DFT results

B3LYP-D4/C-PCM gives the second transition state in the aqueous cleavage of the Hf-N bond of Hf(OH)3-NHHf(OH)3 (a cluster model of the oxidised surface of a nitride of Hf) by HF with H3O⁺ (3 further explicit waters, etchant at 1 mol/L, its parts already together, a path on which the metal first binds the new group; at this point: Hf-N breaks and H transfer) a Hf-N distance (bond to the leaving group) of 3.013 Å and a magnitude of the imaginary frequency of 144 cm-1. rev-vdW-DF2//r2SCAN+rVV10 gives the removal of one surface atom as IrF4(g) on O-precovered Ir(111)-(2×2) (¼ ML, fcc hollows) after F uptake of 7.9 per nm² (1.02 nm² cell) (remark: not checked against measurements; a rebuilt layer, which a real surface needn't reach; an upper bound) a removal energy (at the easiest site found, with any ligands taken from the surface) of 4.64 eV. r2SCAN meta-GGA predicts that Cu3Sn in Pmmn (D0a structure, axes b < c < a, in tension along [100], other stresses relaxed) has a shortest Cu-Cu distance (among the unstrained crystal's neighbours, at the highest stress) of 2.58 Å, a longest Cu-Cu distance (among the unstrained crystal's neighbours, at the highest stress) of 3.11 Å, a shortest Cu-Sn distance (among the unstrained crystal's neighbours, at the highest stress) of 2.69 Å and a longest Cu-Sn distance (among the unstrained crystal's neighbours, at the highest stress) of 3.01 Å. PBEsol on HSE06 geometries gives the F–Ti complex (F_{O}–Ti_{Hf}) in ordered Hf0.5Zr0.5O2 in Pc (polar orthorhombic phase, Hf and Zr in alternate (001) planes, charge -1, spin 1, on the O site with 2 Hf and 1 Zr at a mean 2.11 Å, about C1 symmetry, nucleus: Ti with 6 O at 2.16 to 2.40 Å and 1 F at 2.19 Å, part of the defect and with the most spin) (remark: transition-metal guests' couplings missed their lab check; much of the isotropic part may be the PAW potential's error; the orbital term is left out, and may be large) an isotropic ⁴⁷Ti hyperfine coupling a of 29.8 MHz.